Relaxed structures from a DFT study of F on O's site in a stack of amorphous HfO2 and amorphous SiO2 between TiN(001) electrodes with 1.7 more O per nm²

They can include metastable forms and reference structures, such as a clean host or a free molecule. Learned potentials proposed many of the starting structures, and made any amorphous part.

A periodic cell (FHf35N65O121Si24Ti65), relaxed in HSE06:
311
Lattice="10.79 0 0 0 10.79 0 -0.2897 2.055 31.5144" pbc="T T T"
N 10.567 1.13 0.04
N 1.433 3.577 0.038
N 6.378 0.288 0.067
N 3.922 1.943 0.066
N 8.062 2.758 0.135
N 5.543 4.424 0.052
N 9.703 5.282 0.114
N 7.193 6.859 0.121
N 0.57 7.728 0.056
N 4.676 8.55 0.088
N 8.873 9.417 0.066
N 2.255 10.243 0.101
Ti 4.332 10.611 0.125
Ti 5.953 2.308 0.209
Ti 3.475 4.043 0.182
Ti 1.037 5.698 0.181
Ti 5.081 6.505 0.187
Ti 2.638 8.115 0.185
N 8.47 0.693 2.119
Ti 10.563 1.088 2.118
N 1.816 1.521 2.106
Ti 3.867 1.904 2.141
Ti 8.112 2.75 2.122
N 10.131 3.178 2.089
N 3.48 4.001 2.139
N 7.635 4.818 2.115
N 0.978 5.664 2.126
Ti 3.066 6.074 2.111
N 5.145 6.5 2.137
Ti 7.242 6.909 2.122
N 9.29 7.338 2.096
N 2.631 8.168 2.134
N 6.812 8.992 2.096
N 0.149 9.826 2.081
Ti 2.203 10.296 2.142
N 4.321 10.647 2.139
Ti 6.415 0.292 2.165
N 5.981 2.342 2.151
Ti 1.365 3.511 2.169
Ti 5.631 4.428 2.196
Ti 9.633 5.259 2.161
Ti 0.52 7.8 2.182
Ti 4.763 8.593 2.183
Ti 8.861 9.395 2.155
N 10.541 1.112 4.236
Ti 5.967 2.299 4.193
N 8.052 2.767 4.245
N 1.4 3.583 4.22
Ti 3.46 4.032 4.222
N 5.551 4.423 4.241
N 9.703 5.247 4.218
Ti 1.036 5.679 4.216
Ti 5.097 6.515 4.181
N 7.219 6.904 4.235
N 0.566 7.754 4.215
Ti 2.624 8.128 4.239
N 4.729 8.573 4.245
Ti 6.83 9.024 4.232
N 8.886 9.407 4.215
N 6.396 11.051 4.242
Ti 8.423 0.706 4.322
Ti 1.853 1.535 4.317
N 3.88 1.936 4.264
Ti 10.121 3.184 4.287
Ti 7.62 4.81 4.292
N 3.072 6.086 4.261
Ti 9.314 7.304 4.279
Ti 0.14 9.831 4.266
N 2.229 10.248 4.253
Ti 4.345 10.653 4.257
Ti 10.555 1.075 6.338
N 5.967 2.34 6.325
Ti 1.364 3.577 6.304
N 3.47 4.019 6.308
Ti 5.582 4.446 6.276
N 7.628 4.836 6.348
Ti 9.661 5.268 6.264
N 0.99 5.679 6.337
N 5.145 6.504 6.296
Ti 0.597 7.777 6.27
N 2.665 8.166 6.328
Ti 4.747 8.56 6.289
Ti 8.9 9.378 6.288
N 4.32 10.644 6.344
Ti 6.392 11.038 6.327
N 8.461 0.684 6.36
N 1.817 1.53 6.368
Ti 3.886 1.956 6.423
Ti 8.026 2.787 6.408
N 10.102 3.178 6.381
Ti 3.138 6.095 6.42
Ti 7.166 6.889 6.393
N 9.295 7.321 6.371
N 6.82 8.992 6.375
N 0.16 9.818 6.377
Ti 2.23 10.255 6.378
Ti 3.463 4.041 8.337
N 5.531 4.433 8.34
Ti 4.417 10.578 8.327
Ti 8.401 0.661 8.389
Ti 1.774 1.586 8.39
Ti 5.942 2.314 8.395
Ti 10.133 3.267 8.382
N 1.368 3.624 8.44
Ti 7.598 4.781 8.388
N 9.706 5.243 8.377
Ti 0.946 5.699 8.384
Ti 5.146 6.536 8.379
Ti 9.39 7.292 8.409
N 0.591 7.76 8.405
Ti 2.643 8.145 8.38
N 4.772 8.582 8.364
N 8.908 9.391 8.377
Ti 0.091 9.748 8.42
N 10.554 1.099 8.532
N 3.863 1.926 8.504
N 3.07 6.093 8.497
N 7.243 6.912 8.496
Ti 6.863 9.069 8.468
N 6.381 11.056 8.457
N 8.04 2.76 8.582
N 2.293 10.241 8.691
O 5.869 2.459 10.448
O 2.88 8.079 10.432
O 0.204 9.872 10.429
O 8.516 0.704 10.461
O 1.69 1.879 10.546
O 7.591 4.806 10.454
O 5.194 6.488 10.519
O 9.253 7.129 10.494
Hf 3.889 2.089 10.621
O 10.109 3.051 10.636
O 3.135 4.014 10.578
O 1.043 5.804 10.553
Hf 3.266 6.113 10.615
Hf 7.177 6.821 10.618
O 7.137 8.933 10.564
Hf 7.802 2.836 10.8
Hf 2.191 9.832 10.941
Hf 10.604 0.986 10.982
O 3.997 10.843 11.214
Hf 1.044 3.909 11.315
Hf 10.483 7.065 11.989
Hf 7.899 10.161 11.961
O 1.373 8.134 12.424
O 1.314 11.079 12.442
O 6.835 1.118 12.544
O 10.589 5.065 12.617
O 9.5 1.091 12.678
O 4.011 2.158 12.686
O 2.783 5.565 12.666
O 9.352 8.863 12.692
O 8.019 3.498 12.782
O 7.147 6.671 12.81
O 5.16 4.455 13.024
O 6.129 9.497 12.95
Hf 4.95 11.195 13.164
O 1.532 3.083 13.283
Hf 3.47 3.846 13.82
Hf 6.852 4.814 13.758
Hf 2.386 7.166 13.82
Hf 8.194 1.797 14.005
O 4.179 7.923 14.035
Hf 6.247 7.878 14.124
Hf 1.768 1.111 14.219
O 10.244 7.004 14.152
O 3.282 10.425 14.207
O 8.221 10.444 14.428
Hf 10.512 4.948 14.622
Hf 9.766 9.035 14.684
O 3.481 2.093 15.026
O 9.686 3.074 15.008
O 1.643 5.633 15.046
O 0.134 10.777 14.991
O 5.81 11.513 15.038
O 6.757 3.207 15.104
O 5.991 6.167 15.149
O 1.644 8.418 15.343
O 8.469 5.265 15.477
O 7.922 8.197 15.471
O 4.198 4.273 15.724
F 5.522 9.059 15.91
Hf 3.416 9.246 15.887
O 8.232 1.51 16.136
O 1.282 1.975 16.243
Hf 5.073 2.307 16.226
Hf 7.175 10.457 16.307
O 3.445 7.122 16.499
Hf 10.265 1.142 16.601
Hf 8.192 3.56 16.686
O 10.258 8.021 16.696
O 10.62 5.465 16.788
Hf 4.951 5.753 16.821
Hf 1.348 6.895 16.827
Hf 8.605 6.774 16.946
O 3.134 10.801 16.956
O 9.101 10.231 17.108
O 6.215 3.895 17.478
O 6.65 6.814 17.619
O 6.173 11.74 17.577
O 9.827 2.832 17.685
Hf 2.256 1.532 17.998
O 4.081 2.527 18.061
O 8.606 4.998 18.246
O 6.893 9.392 18.151
O 0.498 11.064 18.15
O 1.43 8.455 18.257
Hf 10.283 9.254 18.466
Hf 0.042 4.316 18.58
O 1.603 5.753 18.573
O 4.436 6.219 18.733
O 4.134 8.995 18.738
O 1.452 3.093 19.005
O 9.069 7.464 18.98
Hf 5.725 7.93 19.082
O 7.563 2.079 19.341
Hf 5.847 3.01 19.272
Hf 7.039 10.966 19.412
Hf 2.499 9.123 19.817
O 2.7 11.3 19.911
O 8.984 10.296 20.005
Hf 2.924 5.664 20.078
Hf 8.383 5.902 20.136
O 5.295 11.974 20.148
O 0.408 9.267 20.44
O 7.03 4.292 20.54
O 10.128 4.759 20.529
O 4.577 4.428 20.569
O 6.288 6.625 20.607
O 2.97 7.479 20.75
O 6.318 9.349 20.67
Si 3.905 11.668 20.924
Si 5.858 5.179 21.256
Si 9.993 9.997 21.265
O 1.701 5.007 21.52
O 4.122 10.215 21.657
Si 0.26 4.491 21.944
O 3.731 2.098 21.962
O 8.396 6.229 22.046
O 10.575 11.285 21.996
Si 5.668 9.785 22.08
O 0.273 2.932 22.328
O 9.283 9.047 22.361
O 6.495 11.1 22.561
O 5.724 5.136 22.845
Si 0.406 1.523 23.064
O 10.361 5.19 23.228
O 5.617 8.706 23.261
O 1.946 11.92 23.388
O 6.545 2.76 23.526
Si 8.913 5.869 23.519
Si 3.354 1.884 23.553
O 0.637 8.424 23.683
Si 9.814 8.611 23.843
Si 6.205 12.015 23.893
Si 6.391 4.284 24.073
O 3.175 9.167 24.066
O 4.602 11.84 24.172
O 7.859 4.92 24.312
O 9.111 7.251 24.323
O 3.196 3.193 24.475
Si 4.603 8.54 24.511
O 10.462 12.162 24.488
O 4.329 6.984 24.834
Si 1.756 8.858 24.774
O 9.547 9.763 24.93
O 7.081 11.477 25.093
O 5.404 4.262 25.358
O 1.246 10.195 25.497
Si -0.221 10.887 25.509
Si 3.863 3.911 25.789
O 1.973 7.65 25.83
O 5.129 9.177 25.898
O 2.979 5.222 26.108
Si 3.307 6.774 26.099
Si 7.17 11.576 26.721
O 7.875 2.205 27.013
O 10.277 11.334 26.995
O 3.778 3.112 27.173
O 7.888 10.209 27.2
O 5.638 11.709 27.233
O 4.032 7.353 27.432
Si 4.938 8.711 27.468
O 8.239 4.811 27.639
O 8.705 7.499 27.666
O 1.712 12.448 27.662
O 10.187 2.999 27.857
Si 8.592 3.263 28.024
Si 0.139 12.365 28.07
O 6.345 8.46 28.165
Si 7.931 8.88 28.16
O 4.184 9.873 28.324
Si 2.847 2.544 28.393
Si 8.562 6.122 28.578
Si 5.009 11.259 28.655
O 3.934 12.38 29.227
O 2.111 3.513 29.426
O 8.104 2.919 29.516
O 9.812 5.644 29.506
O 8.676 9.285 29.526
O -0.052 11.814 29.548
O 7.354 6.506 29.592
O 6.238 11.047 29.63
Ti 8.146 2.77 31.33
Ti 1.665 3.59 31.291
Ti 9.9 5.273 31.327
Ti 8.985 9.334 31.329
Ti 7.274 6.835 31.383
Ti -0.17 11.866 31.38
N 2.773 8.137 31.468
Ti 6.526 11.106 31.479

A periodic cell (FHf35N65O121Si24Ti65, net moment 1 μB), relaxed in HSE06:
311
Lattice="10.79 0 0 0 10.79 0 -0.2897 2.055 31.5144" pbc="T T T"
N 10.585 1.124 0.039
N 1.445 3.561 0.039
N 6.391 0.272 0.067
N 3.933 1.931 0.076
N 8.069 2.742 0.139
N 5.554 4.413 0.056
N 9.714 5.277 0.12
N 7.205 6.848 0.13
N 0.578 7.716 0.054
N 4.689 8.536 0.098
N 8.879 9.4 0.073
N 2.263 10.227 0.097
Ti 4.338 10.601 0.133
Ti 5.97 2.293 0.212
Ti 3.489 4.025 0.188
Ti 1.053 5.691 0.186
Ti 5.085 6.49 0.192
Ti 2.65 8.103 0.188
N 8.485 0.68 2.126
Ti 10.581 1.071 2.117
N 1.827 1.508 2.111
Ti 8.137 2.74 2.129
N 10.143 3.165 2.094
N 3.492 3.988 2.146
N 7.647 4.803 2.12
N 0.989 5.651 2.136
Ti 3.071 6.062 2.114
N 5.156 6.487 2.147
Ti 7.261 6.897 2.133
N 9.303 7.327 2.106
N 2.643 8.155 2.14
N 6.822 8.98 2.104
N 0.16 9.814 2.084
N 4.333 10.631 2.147
Ti 6.417 0.278 2.164
Ti 3.866 1.886 2.152
N 5.993 2.327 2.156
Ti 1.379 3.499 2.171
Ti 5.639 4.408 2.197
Ti 9.65 5.251 2.157
Ti 0.529 7.783 2.184
Ti 4.774 8.582 2.187
Ti 8.872 9.382 2.155
Ti 2.224 10.286 2.15
N 10.553 1.101 4.242
Ti 5.992 2.285 4.206
N 8.065 2.753 4.245
N 1.414 3.574 4.231
Ti 3.482 4.029 4.227
N 5.562 4.41 4.246
N 9.716 5.232 4.227
Ti 1.057 5.675 4.215
Ti 5.097 6.505 4.211
N 7.235 6.892 4.237
N 0.577 7.74 4.224
N 4.743 8.559 4.249
Ti 6.853 9.016 4.249
N 8.899 9.392 4.222
N 6.41 11.036 4.248
Ti 8.436 0.7 4.332
Ti 1.858 1.517 4.328
N 3.895 1.924 4.265
Ti 10.125 3.171 4.293
Ti 7.623 4.786 4.293
N 3.082 6.074 4.26
Ti 9.334 7.284 4.299
Ti 2.632 8.109 4.251
Ti 0.145 9.812 4.258
N 2.241 10.234 4.263
Ti 4.362 10.634 4.255
N 5.981 2.326 6.331
Ti 1.377 3.555 6.314
N 3.482 4.005 6.322
Ti 5.597 4.431 6.283
Ti 9.687 5.258 6.285
N 1.003 5.667 6.349
N 5.156 6.488 6.306
Ti 0.601 7.767 6.278
N 2.675 8.154 6.338
Ti 4.766 8.547 6.299
Ti 8.902 9.362 6.301
Ti 6.393 11.022 6.339
N 8.48 0.669 6.369
Ti 10.588 1.068 6.355
N 1.826 1.522 6.376
Ti 3.875 1.945 6.412
Ti 8.056 2.773 6.396
N 10.12 3.164 6.395
N 7.645 4.819 6.356
Ti 3.137 6.064 6.418
Ti 7.193 6.875 6.379
N 9.312 7.31 6.379
N 6.833 8.977 6.383
N 0.173 9.808 6.389
Ti 2.245 10.265 6.368
N 4.326 10.63 6.351
N 5.547 4.416 8.329
Ti 4.427 10.548 8.331
Ti 8.419 0.656 8.405
Ti 1.785 1.575 8.401
Ti 5.975 2.29 8.395
Ti 10.143 3.26 8.415
N 1.386 3.618 8.438
Ti 3.466 4.087 8.361
Ti 7.6 4.744 8.396
N 9.726 5.23 8.388
Ti 1.007 5.692 8.419
Ti 5.122 6.514 8.373
Ti 9.415 7.268 8.409
N 0.596 7.751 8.41
Ti 2.637 8.11 8.39
N 4.783 8.57 8.372
N 8.921 9.373 8.396
Ti 0.093 9.759 8.445
N 10.568 1.09 8.531
N 3.885 1.926 8.495
N 7.247 6.887 8.492
Ti 6.88 9.059 8.475
N 6.391 11.038 8.469
N 8.055 2.743 8.591
N 3.086 6.095 8.572
N 2.312 10.233 8.678
O 5.897 2.454 10.404
O 7.61 4.768 10.443
O 5.22 6.413 10.418
O 2.83 8.07 10.386
O 0.24 9.902 10.431
O 9.255 7.102 10.496
O 8.537 11.462 10.492
O 1.712 1.881 10.579
Hf 3.897 2.107 10.606
O 10.131 3.05 10.64
O 3.173 4.064 10.569
O 1.053 5.814 10.584
Hf 7.198 6.778 10.619
O 7.099 8.895 10.585
Hf 7.814 2.795 10.877
Hf 3.328 6.184 10.908
Hf 2.193 9.816 10.989
Hf 10.607 1.007 11.056
O 3.955 10.88 11.249
Hf 1.098 3.929 11.396
Hf 10.488 7.012 11.991
Hf 7.835 10.135 11.982
O 6.823 1.137 12.502
O 1.355 8.087 12.468
O 1.291 11.014 12.499
O 4.176 2.283 12.604
O 10.524 5.013 12.638
O 9.359 8.883 12.633
O 9.49 1.245 12.712
O 2.488 5.33 12.707
O 4.041 7.314 12.691
O 7.911 3.553 12.816
O 7.006 6.699 12.77
O 6.032 9.56 12.986
O 5.064 4.63 13.091
O 1.543 2.908 13.31
Hf 4.864 11.283 13.257
Hf 5.601 7.792 13.743
Hf 3.436 3.772 13.813
Hf 6.795 4.888 13.818
Hf 2.389 7.157 13.886
Hf 8.086 1.815 14.028
O 10.097 6.98 14.141
O 3.311 10.25 14.235
Hf 1.742 0.99 14.296
O 8.235 10.453 14.364
Hf 10.393 4.966 14.638
Hf 9.711 9.001 14.633
O 3.584 1.909 14.865
O 5.917 11.532 14.992
O 9.582 3.112 15.059
O 6.669 3.227 15.129
O 1.5 5.641 15.079
O 5.817 6.306 15.115
O 0.08 10.739 15.065
O 1.597 8.425 15.354
O 8.322 5.293 15.514
O 7.982 8.326 15.624
O 4.093 4.162 15.742
F 5.391 9.002 15.691
O 8.178 1.493 16.134
Hf 3.326 9.211 16.136
O 1.246 2.023 16.216
Hf 5.05 2.211 16.245
Hf 7.162 10.317 16.202
O 3.357 7.012 16.374
Hf 10.205 1.174 16.607
Hf 8.124 3.541 16.735
O 10.231 8.07 16.732
O 10.483 5.506 16.805
Hf 4.895 5.684 16.773
Hf 1.244 6.889 16.799
Hf 8.533 6.828 16.947
O 3.107 10.984 16.867
O 8.975 10.357 17.308
O 6.136 3.885 17.471
O 6.083 11.589 17.497
O 6.582 6.749 17.641
O 9.812 2.852 17.702
Hf 2.19 1.616 18.002
O 4.063 2.522 18.093
O 1.463 8.562 18.141
O 6.798 9.294 18.091
O 0.486 11.11 18.149
O 8.54 4.977 18.297
O 4.04 8.982 18.425
Hf 10.255 9.289 18.457
Hf -0.045 4.373 18.594
O 1.474 5.858 18.599
O 4.331 6.199 18.649
O 1.45 3.215 19.001
O 9.036 7.474 18.99
Hf 5.617 7.903 19.019
O 7.512 2.099 19.136
Hf 5.803 3.034 19.279
Hf 7.05 10.94 19.264
Hf 2.497 9.185 19.717
O 2.73 11.325 19.865
Hf 2.861 5.705 20.044
O 8.976 10.29 20.013
Hf 8.311 5.929 20.133
O 5.338 11.968 20.124
O 0.439 9.291 20.405
O 6.962 4.278 20.567
O 4.497 4.474 20.564
O 10.067 4.773 20.551
O 6.217 6.62 20.575
O 3.076 7.561 20.626
O 6.266 9.357 20.581
Si 3.936 11.681 20.889
Si 10.011 10.009 21.248
Si 5.79 5.188 21.259
O 1.64 5.13 21.521
O 4.12 10.224 21.613
O 3.762 2.107 21.934
Si 0.226 4.529 21.943
Si 5.67 9.782 22.023
O 10.573 11.318 21.96
O 8.33 6.252 22.05
O 0.336 2.967 22.313
O 9.327 9.043 22.343
O 6.5 11.08 22.541
O 5.672 5.128 22.848
Si 0.429 1.542 23.031
O 10.302 5.184 23.233
O 5.61 8.692 23.199
O 1.966 11.905 23.332
Si 3.368 1.876 23.523
O 6.545 2.755 23.509
Si 8.865 5.888 23.515
O 0.65 8.403 23.688
Si 9.83 8.612 23.834
Si 6.215 12.003 23.869
O 3.187 9.164 24.042
Si 6.366 4.276 24.062
O 4.61 11.83 24.147
O 7.816 4.942 24.316
O 9.093 7.27 24.315
O 3.186 3.171 24.462
Si 4.617 8.528 24.468
O 10.496 12.179 24.462
O 4.332 6.974 24.796
Si 1.774 8.858 24.764
O 9.568 9.781 24.903
O 7.092 11.477 25.077
O 5.391 4.237 25.353
O 1.268 10.205 25.473
Si -0.197 10.902 25.484
Si 3.848 3.895 25.776
O 1.997 7.659 25.827
O 5.157 9.157 25.856
O 2.976 5.217 26.082
Si 3.323 6.765 26.072
Si 7.189 11.572 26.706
O 7.893 2.2 27.006
O 10.289 11.341 26.97
O 3.765 3.103 27.164
O 7.909 10.205 27.188
O 5.659 11.704 27.225
O 4.066 7.334 27.399
Si 4.962 8.699 27.43
O 8.249 4.804 27.647
O 8.726 7.491 27.67
O 1.716 12.429 27.669
O 10.198 2.992 27.865
Si 8.602 3.256 28.027
O 6.365 8.451 28.138
Si 7.948 8.874 28.149
Si 0.141 12.353 28.07
O 4.202 9.859 28.285
Si 2.854 2.526 28.392
Si 8.574 6.116 28.585
Si 5.021 11.243 28.639
O 3.945 12.361 29.215
O 2.124 3.496 29.43
O 8.112 2.905 29.517
O 9.823 5.635 29.512
O 8.681 9.281 29.523
O -0.057 11.796 29.545
O 7.366 6.503 29.598
O 6.238 11.024 29.629
Ti 8.155 2.758 31.333
Ti 1.666 3.575 31.287
Ti 9.917 5.256 31.33
Ti 8.996 9.324 31.323
Ti 7.279 6.823 31.393
Ti -0.145 11.846 31.385
N 2.788 8.125 31.472
Ti 6.535 11.094 31.475
